At the PBEsol+U level, hexagonal Ca1 Lu1 Mg6 (#187) shows a lowest zone-centre optic mode frequency (negative when imaginary) of 60.68 cm-1.

At the WC level, orthorhombic B1 Ga2 N3 (#44) shows a lowest zone-centre optic mode frequency (negative when imaginary) of 175.2 cm-1.

According to rVV10, C6H23N3NiO7Te (P-1) has a lowest zone-centre optic mode frequency (negative when imaginary) of 27.06 cm-1.

According to HSE06, orthorhombic In3 Ti5 (#65) has a lowest zone-centre optic mode frequency (negative when imaginary) of 100.8 cm-1.